Formula, Symmetry, Method, Cell volume per atom [Å³/atom]
K₆O₂Se, No. 162, MACE-MPA-0 (machine-learned potential), 33